Calculated properties

4H-SiC (space group P63mc), N on C's site next to Si on C's site, 4H polytype, charge +1, on the C site with 4 Si at 1.89 Å and the C site with 4 Si at 1.88 to 1.90 Å, atom: N with 4 Si at 1.88 to 1.92 Å, part of the defect | r2SCAN ΔSCF (remark: such values missed their lab check) | core-level N 1s binding-energy shift (relative to N on C's site at charge +1): -0.06 eV | initial-state part of the N 1s shift (relative to N on C's site at charge +1): -0.04 eV | final-state (screening) part of the N 1s shift (relative to N on C's site at charge +1): -0.02 eV
ZB InP, In on the P site, charge -1, spin 1/2, about Cs symmetry, nucleus: In with 3 P at 2.54 to 2.56 Å and 1 In at 2.79 Å, 2.79 Å from the atom with the most spin | hybrid DFT (HSE06) (remark: the isotropic part lacks core polarization) | isotropic ¹¹⁵In hyperfine coupling a: 997 MHz | axial ¹¹⁵In hyperfine coupling b (A∥ = a + 2b): 110 MHz
GaAs (space group F$\bar{4}$3m), As vacancy sitting at the Ga core of the perfect 60° dislocation, Burgers vector 1/2⟨110⟩, line along ⟨110⟩, glide plane (111), core structure: glide set, with a 5/7 ring and a single period, one defect per 16.0 Å of line | HSE06 on r2SCAN geometries (remark: not checked against measurements) | most stable charge state (at the core, Fermi level at mid-gap): -1 e | most stable charge state (in the bulk, Fermi level at mid-gap): 1 e | transition level above the bulk valence band (+3/+1, in the bulk): 0.08 eV | transition level above the bulk valence band (+1/-1, in the bulk): 0.80 eV | transition level above the bulk valence band (-1/-3, in the bulk): 1.13 eV
ordinary Si-Si bond in the interfacial region of SiO$_2$ on relaxed Si$_{0.25}$Ge$_{0.75}$(001), 0.7 Å into the Si0.25Ge0.75 from interface 2, total charge 0, reaction: Si-Si + H2O → Si-OH + H-Si | DFT (r2SCAN) (remark: one path at one site in one model; the bonds that change differ from those named; not checked against measurements) | reverse barrier: 1.54 eV
amorphous indium zinc oxide with an atomic In:Zn ratio of 2:1, In atom (bonded to 6 O at 2.16 to 2.33 Å), defect-free, melt-quenched sample 4 | r2SCAN with semicore states (remark: such values missed their lab check, which had only other elements; a learned potential made the glass) | quadrupole coupling C_Q of ¹¹⁵In: -89 MHz
hexagonal 2H-MoS$_2$ (P63/mmc) with Mo sites 4.17% occupied by Fe (7.7×10²⁰ dopants/cm³), bulk, supercell with neutral dopants, fixed undoped r2SCAN+rVV10 lattice, Wyckoff site symmetry mm2, spin-orbit coupling omitted | r2SCAN on r2SCAN+rVV10 geometries (remark: not checked against measurements; another form is close in energy, and other methods may prefer it) | shift on doping of the lowest level into which the conduction band edge splits (minority spin): -0.189 eV | spectral weight of the lowest level into which the conduction band edge splits (minority spin): 23 % | shift on doping of the second-lowest level into which the conduction band edge splits (minority spin): 0.025 eV | spectral weight of the second-lowest level into which the conduction band edge splits (minority spin): 58 % | shift on doping of the third-lowest level into which the conduction band edge splits (minority spin): 0.258 eV | spectral weight of the third-lowest level into which the conduction band edge splits (minority spin): 14 %
zinc-blende Si$_{0.5}$Ge$_{0.5}$ (space group F$\bar{4}$3m), Ir replacing Si, atomically ordered alloy, net magnetization 1 μB/cell (q = 0), 0 μB/cell (q = -1) | HISS (remark: the same atoms are lower as another defect; the spin is unsure; this method missed its lab check) | transition level above valence band (0/-1): 1.00 eV | transition level below conduction band (0/-1): 0.35 eV
w-AlN, Li–S defect pair (Li$_{Al}$–S$_{N}$), most stable configuration of each charge state | DFT (r2SCAN) (remark: not checked against measurements) | lowest principal value of the elastic dipole (positive if it expands the crystal) (charge 0): 12.4 eV | middle principal value of the elastic dipole (positive if it expands the crystal) (charge 0): 19.3 eV | highest principal value of the elastic dipole (positive if it expands the crystal) (charge 0): 19.7 eV
interstitial O near the interfaces of the ZrO$_2$/SiO$_2$ stack on Si(001), 0.2 Å into the amorphous SiO2 from interface 3, the second interface of SiO2 with ZrO2, bonded to 1 O + 2 Zr at charge 0, bonded to 2 Zr at charge -2 | TASK (remark: one site in one model; one charge is only metastable; the defect moves or rebonds away from this site; not converged with the cell's size; its depth differs with its charge; the same calculation in HSE06 missed its lab check) | transition level above valence band of Si (0/-1): -1.11 eV | transition level above valence band of Si (0/-2): -1.25 eV | transition level above valence band of Si (-1/-2): -1.40 eV
clean Ru(0001) surface, band of the antisymmetric deformation of CH3 bonded to three Ru (2 modes per cell) at the reacting site after the step OMe* → O* + CH3* (earlier: OMe is adsorbed alone), simulation cell of 1.0 nm² | r2SCAN+rVV10 (remark: such values missed their lab check in r2SCAN+rVV10; the product may have lower forms) | harmonic wavenumber of the band's lowest mode: 1317 cm-1 | harmonic wavenumber of the band's highest mode: 1323 cm-1
SiH$_2$I$_2$* → SiHI$_2$* + H* on Co/Si-terminated CoSi(100) with 3.4 preadsorbed CH$_2$CHCH$_2$ per nm², A = 1.17 nm² | rev-vdW-DF2 (remark: this method missed its lab check on clean surfaces' barriers; the layer rearranges into a higher form than its reference, and a lower one may exist) | reverse activation barrier from the separately adsorbed products: 0.14 eV | energy of the transition state relative to the gas-phase reactant: -1.49 eV
aminated m-HfO$_2$(001) with 3.8 bridging NH$_2$/nm² and 3.8 bridging OH/nm², O atom (in CO2; bonded to C, and to 2 Hf of the surface) of reacted CO2 (turned into CH2NO2 (with NH2 from the slab, on Hf)), areal coverage of 0.95 per square nanometer | r2SCAN on r2SCAN+rVV10 geometries (remark: the surface is metastable, as it has a lower form; other products may be lower) | Bader charge of O (ground state): -1.30 e | Bader charge of O (with the core hole, counting its charge): -0.76 e | adsorbate's gain of Bader electrons with the core hole (which overstates the charge transfer): 0.42
monoclinic (P21/c) Hf0.5Zr0.5O2 with Al on 3.12% of the cation sites, Sc on 3.12% of the cation sites and compensating vacancies on 1.56% of the O sites, stress-free, one quasi-random Hf15Zr15AlScO63 cell | DFT (PBEsol) (remark: not checked against measurements) | energy relative to the polar Pca21 phase: -55.5 meV per formula unit
an O vacancy in amorphous In-W-Zn oxide (In:W:Zn = 3:1:2) | HISS (remark: a learned potential made the glass; not checked against measurements; single trapped electrons weren't searched, and may be lower in hybrids; some of its traps are shallow in r2SCAN, and may ionise in a larger cell; at some sites another trap is over 1 eV lower) | standard deviation over sites of the transition level (+2/0): 0.38 eV | standard deviation over sites of the transition level (+2/0, after any downhill hop at each charge): 0.26 eV
the gas-phase protolysis Si(CH3)4 + PH3 → CH3Si(CH3)2PH2 + CH4 | transition-state theory with Eckart tunneling on CCSD(T)//ωB97X-D3(BJ) (remark: the same calculation in ωB97M-V missed its lab check on rates) | log10 of the rate constant in cm³ molecule⁻¹ s⁻¹ (100 °C, high-pressure limit): -54.1 | log10 of the rate constant in cm³ molecule⁻¹ s⁻¹ (200 °C, high-pressure limit): -45.5 | log10 of the rate constant in cm³ molecule⁻¹ s⁻¹ (300 °C, high-pressure limit): -39.7 | log10 of the rate constant in cm³ molecule⁻¹ s⁻¹ (400 °C, high-pressure limit): -35.7
CH$_2$CHCH$_2$ on the Si-terminated PtSi(011) surface (axes b < a < c) with a precoverage of 12.7 Pt per nm², A = 1.58 nm² | rev-vdW-DF2 (remark: the surface itself rearranges; the layer rearranges into a lower form than its reference; the layer has a lower arrangement that the search missed; the layer is metastable) | shortest bond from adsorbate C to surface Pt: 2.13 Å | C-H bond length within the adsorbate: 1.10 Å | longest C-C bond length within the adsorbate: 1.48 Å